reaction TiBr* + H* → Ti* + HBr* on Si-terminated C54-TiSi2(111) / rev-vdW-DF2 / Ti-Br distance in the transition state (breaking bond): 4.08 Å / Br-H distance in the transition state (forming bond): 1.46 Å / magnitude of the transition state's imaginary frequency (rigid slab): 16 cm-1 / net Bader charge on the adsorbate in the transition state: 0.91 e / zero-point correction to the forward barrier: -0.03 eV
splitting of Ti(HBr)(NH)* into Ti(NH)* + HBr* on the mixed nitrogen/titanium-terminated TiN(100) surface / rev-vdW-DF2 (remark: freeing the products takes more than this barrier; a reactant or product has no intact minimum) / Ti-Br distance in the transition state (breaking bond): 3.62 Å / magnitude of the transition state's imaginary frequency (rigid slab): 36 cm-1 / net Bader charge on the adsorbate in the transition state: -0.06 e / zero-point correction to the forward barrier: 0.01 eV